First-principles data

| formula | case | method | remark | E_elec(products) − E_elec(reactants) [eV] | Δ_rG at 200 °C, p_i = 1 bar for every gas [eV] | Δ_rG at 300 °C, p_i = 1 bar for every gas [eV] | Δ_rG at 400 °C, p_i = 1 bar for every gas [eV] |
|---|---|---|---|---|---|---|---|
| reaction Co(iPr-amd)2(g) + CH3OH(g) → Co(s) + 2 HiPr-amd(g) + HCHO(g) | HiPr-amd: N,N'-diisopropylacetamidine, iPr-amd: N,N'-diisopropylacetamidinate | rev-vdW-DF2 | this method missed its lab check, putting depositions too far uphill | -0.71 | -1.71 | -1.90 | -2.09 |
| deposition of solid Ru from gaseous Ru(CH₂CHCHCH₂)(CO)₃ and HCHO by Ru(CH₂CHCHCH₂)(CO)₃ + 4 HCHO → Ru + 2 C₂H₂ + 7 CO + 5 H₂, with all other species gaseous | - | rev-vdW-DF2 | this method missed its lab check, putting depositions too far uphill | 8.67 | 1.58 | 0.35 | -0.88 |